First-principles data

TASK run on Li2CdGeSe2Te2 (Fmm2), biaxial ε∥ = -1%, (010) plane finished: calculated minimum direct energy gap = 1.491 eV
HSE06 run on ordered Cd0.5Zn0.5GeBi2 (I-4) finished: volume = 33 Å3/atom
r²SCAN run on BaAuAl2Ge (I4mm) finished: phonon resistivity ρph perpendicular to c at T = 300 K = 19.47 uOhm cm, c-axis ρe-ph at 300 K = 107.0 uOhm cm, electron-phonon interaction constant lambda = 0.351, electron MFP at 300 K = 9.641 nm
r²SCAN run on Ti2VAlC2 (P63mc) finished: density of states N(E) averaged over approximately EF ± 0.4 eV = 0.388 states/eV per atom
PBEsol run on CrFe2Ni (P4/mmm), external pressure of 2.5 GPa (remark: doubtful) finished: density of states N(E) averaged over approximately EF ± 0.2 eV = 0.658 states/eV per atom, ⟨vF⟩ = 2.742 10⁵ m/s, spin polarization P close to the Fermi level = -61.46 %, maximum local spin moment = 1.851 μ_B
rev-vdW-DF2 run on ZnS (P6222) finished: calculated band-gap energy = 1.3 eV [observed: ZnS (phase not stated): band gap 3.54 eV (298 K)]
HLE16 run on LaSc3O6 (R3) finished: ε∞ (isotropic average) = 4.971, direction-averaged n(0) = 2.229, refractive index difference ne − no = -0.115
r²SCAN run on Ga2S2Se (Imm2) finished: calculated band-gap energy = 1.1 eV
PBEsol run on ordered LaCoSn0.5Si0.5 (P4mm) (remark: doubtful: it relaxed to a cell whose proportions differ from the given one's by over 8%) finished: bulk modulus K = 68 GPa
LAK run on IrPt2 (P-3m1) finished: calculated band-gap energy = 0.0 eV
r2SCAN0 run on RbAsCl3F (P1), -1.5% biaxial strain in the (001) plane finished: calculated minimum direct energy gap = 5.814 eV
PET-OMAD-S+D3(BJ) (machine-learned potential) run on Ga2AlNP2 (I-4m2), +3% axial strain in the [001] direction finished: volume = 17 Å3/atom